GaN, Li–C complex (Li_i–C_N)
functional: HSE06
remark: shallow levels aren't counted
highest stable charge state: 1 e
minimum stable charge: 0 e